Calculated properties

α-cristobalite SiO2(101) with 4.9 single silanols per nm², band of the symmetric Ru-C stretch of CH bonded to two C and Ru (one mode per cell) at the reacting site before the step O-Ru(C5H5)* + H2O → O-Ru(OH)* + CpH (earlier: RuCp2 binds at O-H and loses Cp as CpH), 1.6 nm² cell; DFT-PBEsol (remark: not checked against measurements; less sure, as it couples to atoms that were held; rough, from few k-points); infrared intensity (per cell, summed over both in-plane directions): 6.5 km/mol
Si (001) (2×1 phase, H-capped elsewhere), band of the antisymmetric B-H stretch of BH2 bonded to two Si (one mode per cell) at the reacting site after the step BH3(g) → BH2* + H* (at neighbouring atoms of two dimers in one row (bare Si and bare Si)), A_cell = 2.4 nm²; rev-vdW-DF2 (remark: not checked against measurements; the product may have lower forms); infrared intensity (per cell, field normal to the surface): 6.6 km/mol